Simulation summary

We ran LAK on r2SCAN geometries on Si (Fd-3m) doped with 1.56 at.% substitutional N (7.7×10²⁰ cm⁻³) (neutral impurities periodically arranged on sites of 3m symmetry, undoped crystal's r2SCAN cell dimensions, no spin-orbit interaction) (remark: not checked against measurements; another form is close in energy, and other methods may prefer it) and found that its proportion of the CBM wavefunction residing on N is 4.7 % and its exchange splitting of the conduction band minimum (minority minus majority spin) is -0.124 eV. When SiGe (F-43m) with N on 6.25% of the Ge sites (1.5×10²¹ cm⁻³) (ordered alloy, periodic array of neutral dopants, at the undoped r2SCAN lattice, site symmetry 3m, no spin-orbit coupling) is calculated with LAK on r2SCAN geometries (remark: not checked against measurements; another form is close in energy, and other methods may prefer it), the proportion of the CBM wavefunction residing on N is 6.3 % and the exchange splitting of the conduction band minimum (minority minus majority spin) is -0.208 eV. We ran LAK on r2SCAN geometries on cubic diamond (Fd-3m) with 1.56% substitution of C by N (dopant density 2.8×10²¹ cm⁻³) (neutral impurities periodically arranged on sites of 3m symmetry, undoped crystal's r2SCAN cell dimensions, no spin-orbit interaction) (remark: not checked against measurements) and found that its proportion of the CBM wavefunction residing on N is 5.2 % and its exchange splitting of the conduction band minimum (minority minus majority spin) is -0.259 eV. We ran LAK on r2SCAN geometries on Fd-3m Si with [N_Si] = 1.5×10²¹ cm⁻³ (3.12% of lattice sites) (neutral impurities periodically arranged on sites of 3m symmetry, undoped crystal's r2SCAN cell dimensions, no spin-orbit interaction) (remark: not checked against measurements; another form is close in energy, and other methods may prefer it) and found that its proportion of the CBM wavefunction residing on N is 6.5 % and its exchange splitting of the conduction band minimum (minority minus majority spin) is -0.251 eV.